Computed values

## amorphous InGaZnO4 (cooled at 270 K/ps), O atom (bonded to 3 In and 1 Zn; to 2 In and 1 Zn without the defect; 3.79 Å from the defect) at interstitial H (charge -1; as a hydroxyl; nearest metals Zn at 2.4 Å, Ga at 2.4 Å, Ga at 2.8 Å, Ga at 3.4 Å and Ga at 3.6 Å)
DFT-r2SCAN results
remark: not checked against measurements; a learned potential made the glass; metals trap two of the electrons, and in HSE06 such forms are almost never as stable as charge +1; includes a lasting rearrangement of the glass; without the cell's charged background, about 0.2 eV higher per unit of positive charge; with the core hole its sign may differ
initial-state ΔBE(O 1s) vs. the O mean in the defect-free film: 0.44 eV
ΔEB(O 1s, initial state) with respect to the same site in the defect-free cell: 0.89 eV